Simulation summary

According to DFT-r2SCAN, Bi on Si's site next to C on Si's site in diamond cubic Si (Fd-3m) (charge -1, Cs but nearly C3v symmetry) has a C–Si separation averaged over 3 neighbours of the defect's carbon atom (64-site supercell, single-k-point sampling) of 1.898 angstrom and a total spin magnetic moment of 0 Bohr magnetons.